First-principles data

- hydroxylated α-cristobalite SiO2(101) (single silanols, 4.9 OH/nm²), band of the Si-O stretch of OH bonded to Si (2 modes per cell) at the reacting site after the step Al-O-H* + Hf(NMe2)4 → Al-O-Hf(NMe2)3* + HNMe2 (earlier: AlMe3 monomer binds at O-H and loses Me as CH4, then H2O replaces the grafted group's Me with OH, releasing CH4 (twice)), cell covering 1.6 square nanometres: r2SCAN+rVV10 (remark: such values missed their lab check in r2SCAN+rVV10; the product may have lower forms) mean harmonic wavenumber weighted by IR intensity 973 cm-1, harmonic freq. (deuterated, H → D) 969 cm-1
- scandium-doped InP (F-43m) with a dopant concentration of 3.1×10²⁰ atoms/cm³ (1.56% of the indium replaced), regular array of uncharged dopant atoms, r2SCAN+rVV10-optimized cell of the undoped host, spin-orbit effects omitted: LAK on r2SCAN geometries (remark: not checked against measurements) number of mobile carriers per dopant in the bands of the host 0.00
- amorphous In-Zn-O with In:Zn = 1:2, Zn atom (bonded to 4 O at 1.90 to 2.00 Å), defect-free, melt-quenched sample 6: r2SCAN with semicore states (remark: such values missed their lab check; a learned potential made the glass) ⁶⁷Zn quadrupole coupling constant (C_Q) 25.3 MHz
- hafnium oxide (HfO2) (Pca2_1), Gd substituting for Hf: DFT-HSE06 (remark: the host's gap may be too narrow; not checked against measurements; 4f levels left out) transition level (+/-) above Ev 0.69 eV, transition level (+/-) below Ec 5.40 eV
- Ti(N(CH3)2)Cl adsorbed on Si/Ti-terminated C54-TiSi2(131) (axes a < b < c): rev-vdW-DF2 d(Ti_ads–Si_surf), shortest 2.51 Å, shortest bond between an Ti atom of the adsorbate and an Ti atom of the surface 2.86 Å, d(N_ads–Ti_surf), shortest 2.13 Å, d(Cl_ads–Ti_surf), shortest 2.47 Å, length of the Ti–N bond in the adsorbed state 2.06 Å, length of the C–N bond in the adsorbed state 1.48 Å
- CH3OH/Rh(100) adsorption system: r2SCAN+rVV10//rev-vdW-DF2 (remark: the same calculation in rev-vdW-DF2 missed its lab check on binding energies) harmonic free energy of adsorption at 10 Pa and 200 °C 0.33 eV, harmonic free energy of adsorption at 10 Pa and 300 °C 0.55 eV, harmonic free energy of adsorption at 10 Pa and 400 °C 0.77 eV
- attack of acetic acid on the Si-N bond of the silicon nitride model cluster Si(OH)3-N(SiH3)2 in aqueous solution, cleaving that bond, 1 M etchant, 3 more waters treated explicitly, associative channel: ωB97M-V/SMD//B3LYP-D4 (remark: this method missed its lab check) ΔE_elec of the reactant complex vs. separated reactants -49.0 kJ/mol, electronic energy of the Si–O bond-forming first transition state with respect to the separated reactants 18.1 kJ/mol, electronic energy of the adduct intermediate relative to the separated reactants -31.4 kJ/mol, electronic energy of the second saddle point (Si-N breaking) relative to the separated-reactant asymptote -19.6 kJ/mol, electronic energy of the exit-channel complex relative to the separated-reactant asymptote -50.7 kJ/mol
- wurtzite GaN, In substituting for Ga adjacent to a N monovacancy, charge +3, atom: N with 3 Ga at 1.92 to 1.97 Å and 1 In at 2.07 Å, 2.1 Å from the defect: HSE06 ΔSCF on r2SCAN geometries (remark: such values missed their lab check) N 1s core-level binding energy shift from the defect-free crystal 1.16 eV
- Al-substituted polar orthorhombic Hf0.25Zr0.75O2 with Al on 6.25% of cation sites and 1.56% of the O sites vacant to compensate it, stress-free, Zr23Hf7Al2O63 SQS supercell, one configuration: DFT (LDA) (remark: not checked against measurements) calculated band gap Eg (counting any defect levels) 3.61 eV
- gas-phase protolytic release of cyclopentadiene from CpRh(butadiene) by CH3SH, leaving Rh(CH2CHCHCH2)(CH3S): transition-state theory with Eckart tunneling on ωB97M-V//ωB97X-D3(BJ) (remark: this method missed its lab check on rates; part of the path wasn't followed, so the barrier may be higher) log10 k_HPL at 100 °C (k in cm³/molecule/s) -29.3, log10 k_HPL at 200 °C (k in cm³/molecule/s) -26.2, log10 k_HPL at 300 °C (k in cm³/molecule/s) -24.1, log10 k_HPL at 400 °C (k in cm³/molecule/s) -22.7
- Re (P6_3/mmc), suspended (10-11)-oriented film, 0.42 nm in thickness,, 4 atomic planes, top and bottom Re-terminated and truncated 0.35 Å above the next plane, [11-2-3] transport at 300 K: RPBE on rescaled r2SCAN geometries (remark: not checked against measurements) ballistic electrical conductance per unit width with a rigid -0.2 eV shift of the Fermi level 6.76 G₀/nm, ballistic electrical conductance per unit width with a rigid -0.1 eV shift of the Fermi level 6.67 G₀/nm, ballistic electrical conductance per unit width with a rigid +0.1 eV shift of the Fermi level 4.93 G₀/nm, ballistic electrical conductance per unit width with a rigid +0.2 eV shift of the Fermi level 6.12 G₀/nm
- hydroxylated α-Al2O3(0001), with 15.3 bridging OH per nm², band of the bend of CH bonded to two C (the 6th highest in wavenumber of 9 such; one mode per cell) at the reacting site after the step O-H* + SiPh(OMe)3 → O-SiPh(OMe)2* + MeOH, 1.4 nm² cell: DFT-PBEsol (remark: such values missed their lab check in r2SCAN+rVV10; the product may have lower forms) harmonic wavenumber 902 cm-1